the RPA on a second structure type (on r2SCAN's orbitals) run on rock-salt NaF (Fm-3m) finished: RPA relative energy of the zinc-blende phase = 112 meV per atom
the RPA on a second structure type (on r2SCAN's orbitals) run on B1 yttrium monoarsenide finished: RPA relative energy of the zinc-blende phase = 586 meV per atom, unsigned energy difference vs. the zinc blende polymorph (RPA) = 586 meV per atom
the RPA on a second structure type (on r2SCAN's orbitals) run on rock-salt strontium monosulfide finished: RPA relative energy of the zinc-blende phase = 368 meV per atom, unsigned energy difference vs. the zinc blende polymorph (RPA) = 368 meV per atom